At the r²SCAN level, CrCu5Ga2 [P4/mmm] shows a n(Cr 3d) per atom summed over filled states of 5.1, a mean energy of the filled chromium 3d states measured from the Fermi level of -1.99 eV, a n(Cu 3d) per atom summed over filled states of 9.7, a mean energy of the filled copper 3d states measured from the Fermi level of -3.38 eV, a n(Ga 4s) per atom summed over filled states of 1.3 and a mean energy of the filled gallium 4s states measured from the Fermi level of -7.34 eV.